MgPt2Si2 (space group No. 63) by MACE-MPA-0 (machine-learned potential) -> K0 142 GPa
SiSb3 (space group No. 166) by PET-MAD-S 1.6 (machine-learned potential) -> K0 31 GPa
LaLuP2 (space group No. 123) by GGA-PBEsol -> K0 83 GPa
ScIrCoB2 (space group No. 119) by MACE-MPA-0 (machine-learned potential) -> K0 187 GPa
Ag12Ga3Sn (space group No. 123) by r²SCAN -> K0 93 GPa
La2Rh4FeSb3 (space group No. 115) by GGA-PBEsol -> K0 134 GPa
RbK4CuSb2 (space group No. 166) by PET-MAD-S 1.6 (machine-learned potential) -> K0 19 GPa
SrNi3B (space group No. 74) by MACE-MPA-0 (machine-learned potential) -> K0 94 GPa